Simulation summary

gas-phase reaction Ru(thd)3 → Ru(thd)2 + thd, thd: 2,2,6,6-tetramethyl-3,5-heptanedionato; PBE0-D3(BJ); shortest Ru-O distance to the leaving ligand in the reactant 1.986 Å; longest Ru-O distance to the leaving ligand in the reactant 2.009 Å; total Wiberg-Mayer bond order to the leaving ligand 0.90; Bader charge on the leaving ligand in the reactant -0.57 e; electronic dissociation energy to unrelaxed fragments 506 kJ/mol